Simulation summary

According to HSE06+D3, Sn3S2Se4 [P-3m1, trigonal] has a computed minimum direct band gap of 1.862 eV.

At the B3LYP level, CuC2N3 [Cmcm] (+2% biaxial strain in the (001) plane) shows a computed minimum direct band gap of 4.549 eV.